DFT results

Crystal	Space group	Theory	Remark	Result
C6H10INO2	P-1	hybrid DFT (HSE06)	-	computed E_g^dir 4.87 eV; bandgap calculated with spin–orbit coupling (SOC) 4.70 eV; computed direct band gap with SOC 4.71 eV
W2V3	C2/m	DFT (r2SCAN)	-	unscreened free-electron (Drude) plasma energy 5.74 eV; smallest eigenvalue of the unscreened plasma frequency tensor 5.47 eV; lowest bulk plasmon energy 10.76 eV; plasmonic FOM (−Re ε/Im ε) at 633 nm 0.00; solar absorptance of an opaque sample 36 %; visible light transmission (VLT) through a 10 nm film 18 %
U2TlRb3Te6	C2/m	r2SCAN+rVV10	-	valence-band separation E_v1 − E_v2 within the VBM spin channel 0.05 eV
Li3Dy2HoSe6	C2/m	DFT (r2SCAN)	-	V/N 23.0 Å³/atom
Au2CsAsSe4	I222	r2SCAN+rVV10 shifted to the HSE06 gap	-	RI at 589 nm (along a) 3.21; RI at 589 nm (along b) 3.42; refractive index n_c at 589 nm 2.95
RhTaO4	Cmmm	DFT (r2SCAN)	-	electron occupation of the 4d subshell per rhodium atom 7.2; DOS-weighted average of E − E_F over occupied Rh 4d states -2.81 eV; electron occupation of the 5d subshell per tantalum atom 2.3; DOS-weighted average of E − E_F over occupied Ta 5d states -6.09 eV; electron occupation of the 2p subshell per oxygen atom 4.9; DOS-weighted average of E − E_F over occupied O 2p states -5.03 eV
C5H3NI2	Fmm2	r2SCAN+rVV10	-	distance between the nearest carbon and hydrogen atoms 1.08 Å; distance between the nearest carbon and nitrogen atoms 1.32 Å; distance between the nearest carbon and iodine atoms 2.12 Å
SnRh2SrAs	P4/nmm	DFT (r2SCAN)	metallic, and in good metals electrons carry most of the heat	ratio of bulk to shear moduli (K/G) 2.93; longitudinal sound velocity v_L 4.50 km/s; transverse sound velocity 2.18 km/s; average acoustic velocity 2.45 km/s; Debye temperature 268 K; κ_L,min 0.67 W m⁻¹ K⁻¹
CdYCsSe3	Cmcm	r2SCAN+rVV10 shifted to the HSE06 gap	-	refractive index n (λ → ∞) 2.31; high-frequency dielectric constant 5.32; n(589 nm) 2.45; long-wavelength birefringence 0.122; optical anisotropy Δn (589 nm) 0.159; Abbe number 12
Ni2SrAs2	P4/nmm	DFT (r2SCAN)	-	position of the reflectivity dip 460 nm; R at the reflectance dip 24 %
Pd15Fe4Te	P4/mmm	DFT (r2SCAN)	-	plasma energy ħω_p 3.29 eV; √⟨v_F²⟩ 3.14 ×10⁵ m/s; resistivity–mean free path product (ρλ) 19.1 ×10⁻¹⁶ Ω m²; minimum plasma frequency 2.54 eV; largest intraband plasma frequency 3.61 eV; best-axis ρλ 16.0 ×10⁻¹⁶ Ω m²
Ni2Co3	R-3m	DFT (r2SCAN)	-	C11 402 GPa; C12 144 GPa; C13 111 GPa; C33 423 GPa; C44 83.8 GPa; C14 -43.2 GPa